compound; space group; case; method; volume [Å^3/atom]
Cs3NiO2(O2); P2_1/c, monoclinic; -; r²SCAN+U; 26
Be2GeS4; I-42m; -; r2SCAN; 18
InSb2Se; C2/m, monoclinic; -; optB86b-vdW; 29
GeSeS; Cc, monoclinic; -; r2SCAN; 28
Ti4VCN4; R3m, rhombohedral; -; r2SCAN; 9
Ba7O6; P-3m1, trigonal; -; r²SCAN+rVV10; 23
YScSe3; Pnma, orthorhombic; -; PBEsol; 23
Y2Sc2Zr2BeB11; Pm, monoclinic; spin-restricted; r2SCAN; 11